Computed values

GaAlIn₂As₄ (Pm), under biaxial strain of +2.25% in the (010) plane by PET-OMat-S (machine-learned potential) → energy relative to the unstrained cell 9.144 meV/atom, mean in-plane stress, positive in tension 2.400 GPa
TiZrPb₂O₆ (P4mm), under biaxial strain of -2.4% in the (110) plane by PET-MAD-S 1.6+D3(BJ) (machine-learned potential) → energy relative to the unstrained cell 10.93 meV/atom, mean in-plane stress, positive in tension -5.868 GPa
In4Al4P4Sb3As (R3m), -0.5% biaxial strain in the (0001) plane by PET-MAD-S 1.6 (machine-learned potential) → energy relative to the unstrained cell 0.567 meV/atom, mean in-plane stress, positive in tension -0.664 GPa
Pb2CdSn3Te6 (P4/mmm), -1% uniaxial strain along [110] by MACE-MPA-0 (machine-learned potential) → energy relative to the unstrained cell 0.891 meV/atom, uniaxial stress, positive in tension -0.882 GPa
Heusler MnPd2Sb (Fm-3m), +1.6% uniaxial strain along [001] by MACE-MPA-0 (machine-learned potential) → energy relative to the unstrained cell 0.150 meV/atom, uniaxial stress, positive in tension 0.181 GPa
Sn₄SSe₂Te (Pmm2), under biaxial strain of -2% in the (001) plane by PET-MAD-S 1.6 (machine-learned potential) → energy relative to the unstrained cell 6.583 meV/atom, mean in-plane stress, positive in tension -1.522 GPa
rhombohedral TiBaO₃ (R3m), under biaxial strain of -2% in the (0001) plane by revPBE → energy relative to the unstrained cell 9.587 meV/atom, mean in-plane stress, positive in tension -5.620 GPa
Pt2ZnAg (P4/mmm), -3% biaxial strain in the (001) plane by MACE-MPA-0 (machine-learned potential) → energy relative to the unstrained cell 16.30 meV/atom, mean in-plane stress, positive in tension -5.957 GPa
Ti₂Mo₂Si₃Ge (Pm), (001) in-plane biaxial strain of +1%, no out-of-plane cell relaxation by PET-OMAD-S (machine-learned potential) → energy relative to the unstrained cell 2.494 meV/atom, mean in-plane stress, positive in tension 2.622 GPa
Sn₃Pb₃Ca₂ (P4̄m2), under biaxial strain of +1.5% in the (001) plane by PET-OMAD-S (machine-learned potential) → energy relative to the unstrained cell 1.814 meV/atom, mean in-plane stress, positive in tension 0.679 GPa
Cd5SeTe4 (I-4), +1.5% uniaxial strain along [110] by PET-OMat-S+D3(BJ) (machine-learned potential) → energy relative to the unstrained cell 0.664 meV/atom, uniaxial stress, positive in tension 0.433 GPa
wurtzite MgTe (P63mc), +3% uniaxial strain along [1-100], other dimensions held by PET-OMAD-S (machine-learned potential) → energy relative to the unstrained cell 4.686 meV/atom, uniaxial stress, positive in tension 1.484 GPa